Calculated properties

r2SCAN meta-GGA predicts that the Ir_Hf defect in monoclinic hafnium dioxide (space group P2_1/c) (N↑ − N↓ equivalent to 0 μB at q = +1 and 1 μB at q = 0) (remark: the spin is unsure; a lower electronic state was found; such values missed their lab check) has an emission width at 0 K (electron capture at charge +1) of 0.53 eV.
r2SCAN meta-GGA predicts that Cr on Al's site in α-Al2O3 (space group R-3c) (net spin 2 μB at charge +1 and 3 μB at charge 0) (remark: such values missed their lab check) has an emission width at 0 K (electron capture at charge +1) of 0.75 eV.
DD-r²SCAN gives the W_In defect in indium gallium zinc oxide (space group P2/m) (ordered cation arrangement, at the In site with 6 O nearest neighbours, mean distance 2.19 Å, net magnetization 1 μB in charge state +2 and 2 μB in charge state +1) (remark: such values missed their lab check) an emission width at 0 K (hole capture at charge +1) of 0.51 eV.
DD-r²SCAN gives a Li_Ga-V_N pair in wurtzite gallium(III) nitride (N↑ − N↓ equivalent to 0 μB at q = +1 and 1 μB at q = 0) (remark: one charge is never the lowest (negative U); such values missed their lab check) an emission width at 0 K (electron capture at charge +1) of 0.42 eV and an emission width at 0 K (hole capture at charge 0) of 0.39 eV.
HISS gives Ga on Hf's site in HfZrO4 (space group Pc) (net spin 2 μB at charge +1 and 1 μB at charge 0, in a metastable form at charge 0) (remark: the same atoms are lower as another defect; such values missed their lab check) an emission width at 0 K (electron capture at charge +1) of 0.53 eV.
DD-r²SCAN gives the V_O defect in C-type yttrium(III) oxide (N↑ − N↓ equivalent to 1 μB at q = +1 and 0 μB at q = 0) (remark: such values missed their lab check) an emission width at 0 K (electron capture at charge +1) of 0.47 eV.
r2SCAN meta-GGA gives the H_i defect in diamond cubic elemental silicon (N↑ − N↓ equivalent to 0 μB at q = +1 and 1 μB at q = 0) (remark: one charge is never the lowest (negative U); such values missed their lab check) an emission width at 0 K (electron capture at charge +1) of 0.08 eV and an emission width at 0 K (hole capture at charge 0) of 0.08 eV.
HISS gives the Au_i defect in low quartz (silicon dioxide) (N↑ − N↓ equivalent to 1 μB at q = +2 and 0 μB at q = +1) (remark: such values missed their lab check) an emission width at 0 K (electron capture at charge +2) of 0.61 eV.
HSE06 hybrid DFT gives Au on Si's site in beta-Si3N4 (space group P63/m) (net spin 1 μB at charge -2 and 0 μB at charge -3) (remark: such values missed their lab check) an emission width at 0 K (electron capture at charge -2) of 0.41 eV and an emission width at 0 K (hole capture at charge -3) of 0.44 eV.
HISS gives F on C's site in 4H-SiC (space group P63mc) (on the hexagonal site of C, net spin 1 μB at charge 0 and 0 μB at charge -1, in a metastable form at charge 0) (remark: such values missed their lab check) an emission width at 0 K (hole capture at charge -1) of 0.51 eV.